Simulation summary

## Mg2Au3Al2 (space group C2/m)
DFT-r2SCAN results
mean Bader charge (Mg): 1.61 e
mean Bader charge (Au): -2.21 e
mean Bader charge (Al): 1.71 e

## FrCeS2 (space group P63/mmc)
r2SCAN+rVV10 results
electron mass (in the ab plane): 0.79 m_e
electron mass (along c): 0.72 m_e

## K4PbU3O12 (space group Im-3m)
r2SCAN shifted to the HSE06 gap results
refractive index at long wavelengths: 2.04
electronic permittivity: 4.16
refractive index at 589 nm: 2.11
Abbe number: 21
onset of direct absorption at 1 per μm: 4.15 eV
theoretical onset above band gap: 0.82 eV

## C₁₁H₇ClFN₃O (space group P-1, triclinic)
r2SCAN+rVV10 results
energy above hull: 336 meV/atom
cohesive energy: 5.17 eV/atom
density: 1.70 g/cm³

## Ru2CrSb (space group Fm-3m)
DFT-r2SCAN results
states at Fermi level with spin-orbit coupling: 0.77 per eV per atom

## SnGa₃Ni₄Ba₂ (space group P-4m2, tetragonal)
DFT-r2SCAN results
elastic constant (C11): 114 GPa
elastic constant (C12): 49.8 GPa
elastic constant (C13): 47.3 GPa
elastic constant (C33): 58.7 GPa
elastic constant (C44): 23.6 GPa
elastic constant (C66): 12.4 GPa

## Pt₂IrCoLa₆ (space group R3, rhombohedral)
DFT-r2SCAN results
field gradient Vzz (Co): 0.60 ×10²¹ V/m²
field gradient's asymmetry (Co): 0.00
quadrupole coupling size (Co): 6.06 MHz
highest NQR line (Co): 1.30 MHz

## Ba6Bi4O (space group P4/mnc)
r2SCAN+rVV10 results
energy of formation: -1.40 eV/atom

## HfMgSc₄ (space group P4/mmm, tetragonal)
DFT-r2SCAN results
permittivity at 633 nm (ε1): -4.1
permittivity at 633 nm (ε2): 14

## Cr₄CaO₈ (space group R-3m, rhombohedral)
r2SCAN+U results
resistivity times mean free path along worst axis: 995 ×10⁻¹⁶ Ω m²
spin polarisation of current: 100 %

## Zn₃Pd₁₂Mo (space group P4/mmm, tetragonal)
DFT-r2SCAN results
mean Bader basin volume (Mo): 13.1 Å³
mean Bader basin volume (Pd): 15.6 Å³
mean Bader basin volume (Zn): 11.4 Å³

## Rh₂Y₃Ge₇ (space group Cmmm, orthorhombic)
DFT-r2SCAN results
colour CIELAB (L*): 79
colour CIELAB (a*): 0.00
colour CIELAB (b*): 0.00
colour CIELAB (C*): 0.00

## Bi₅SnPt₃ (space group P2/m, monoclinic)
r2SCAN+rVV10 results
states at the Fermi level per eV per atom of its element (Pt 5d): 0.16
states at the Fermi level per eV per atom of its element (Sn 5s): 0.045
states at the Fermi level per eV per atom of its element (Sn 5p): 0.27
states at the Fermi level per eV per atom of its element (Bi 6s): 0.036
states at the Fermi level per eV per atom of its element (Bi 6p): 0.35

## TlYCrBr6 (space group C2)
DFT-HSE06 results
theoretical band gap: 2.89 eV

## Ba2MoO5 (space group P1)
r2SCAN shifted to the HSE06 gap results
onset of direct absorption at 1 per μm: 3.75 eV
theoretical onset above band gap: 0.17 eV
onset of direct absorption at 10 per μm: 4.17 eV
direct absorption at 589 nm: 0.00 per μm
efficiency of an ideal solar cell 0.5 μm thick by direct absorption: 0.4 %

## Ba2Pd2Ag (space group Immm)
DFT-r2SCAN results
states at the Fermi level per eV per atom of its element (Ba 5d): 0.47
states at the Fermi level per eV per atom of its element (Pd 4d): 0.12
states at the Fermi level per eV per atom of its element (Ag 4d): 0.033

## In₄As₃Te (space group I-42m, tetragonal)
r2SCAN+rVV10 results
interband ε2 (0.5 eV): 5.1
interband ε2 (0.75 eV): 2.7
interband ε2 (1 eV): 0.99
interband ε2 (1.25 eV): 0.41
interband ε2 (1.5 eV): 0.32
interband ε2 (2 eV): 0.41

## Sr5La6Ta4O24 (space group C2/c)
DFT-r2SCAN results
theoretical band gap: 4.05 eV

## SnAu₄Sr₅ (space group P4/mmm, tetragonal)
DFT-r2SCAN results
nearest neighbours (Sr–Au): 3.28 Å
nearest neighbours (Sr–Sn): 3.48 Å

## cubic CaKF₃
DFT-r2SCAN results
shear modulus: 28.0 GPa
Young's modulus: 71.9 GPa
Poisson ratio: 0.28
density: 2.62 g/cm³
hydrostatic bulk modulus: 54.8 GPa
universal anisotropy index: 1.6
experiment: CaKF3 (Pnma): density = 2.67 g/cm³ (single crystal, laser host, lightly Yb-doped)

## Cr2VI6 (space group C2/m)
r2SCAN+U+rVV10 results
mean Bader charge (Cr): 1.12 e
mean Bader charge (V): 1.22 e
mean Bader charge (I): -0.58 e

## NbBaS₃ (space group Pm-3m, cubic)
DFT-r2SCAN results
permittivity at 633 nm (ε1): 8.0
permittivity at 633 nm (ε2): 2.5

## InNb₄B₂S (space group P-6m2, hexagonal)
DFT-r2SCAN results
unscreened plasma energy of free electrons: 3.33 eV
least unscreened plasma energy over polarisations: 3.21 eV
lowest plasmon: 20.12 eV
sunlight absorbed by an opaque piece: 48 %
daylight through a 10 nm film: 24 %
width of hyperbolic range: 0.00 eV

## SnMnAg₂S₄ (space group I-42m, tetragonal)
DFT-r2SCAN results
Neel temperature: 16 K
mean field temperature: 34 K
Curie Weiss temperature: -51 K

## Co₅FeMn₆ (space group Immm, orthorhombic)
DFT-r2SCAN results
nearest neighbours (Mn–Co): 2.46 Å
nearest neighbours (Mn–Fe): 2.52 Å

## Sc₆O₂N (space group R-3, rhombohedral)
DFT-r2SCAN results
net moment: 0.00 μB/atom

## Al₆PdSr (space group P4/mmm, tetragonal)
DFT-r2SCAN results
elastic constant (C11): 150 GPa
elastic constant (C12): 23.3 GPa
elastic constant (C13): 54.6 GPa
elastic constant (C33): 139 GPa
elastic constant (C44): 47.8 GPa
elastic constant (C66): 37.1 GPa

## Co₅Sc₃B₂ (space group P4/mbm, tetragonal)
DFT-r2SCAN results
volume: 11.8 Å³/atom

## monoclinic MoZnO₄
DFT-r2SCAN results
shear modulus: 37.7 GPa
Young's modulus: 104 GPa
Poisson ratio: 0.38
density: 5.72 g/cm³
hydrostatic bulk modulus: 144 GPa
universal anisotropy index: 4.7
experiment: MoZnO4 (P-1): density = 4.34 g/cm³

## Cu2Au (space group Pnma)
DFT-r2SCAN results
unscreened plasma energy of free electrons: 7.80 eV
least unscreened plasma energy over polarisations: 7.23 eV
plasmonic quality −ε1/ε2 at 633 nm: 1.1
sunlight absorbed by an opaque piece: 22 %
daylight through a 10 nm film: 39 %
width of hyperbolic range: 0.00 eV

## ZnCu₄Zr (space group F-43m, cubic)
DFT-r2SCAN results
nearest neighbours (Cu–Cu): 2.42 Å
nearest neighbours (Cu–Zn): 2.85 Å
nearest neighbours (Zr–Cu): 2.85 Å

## Al₄AuNiY₂ (space group Amm2, orthorhombic)
DFT-r2SCAN results
energy of formation: -0.69 eV/atom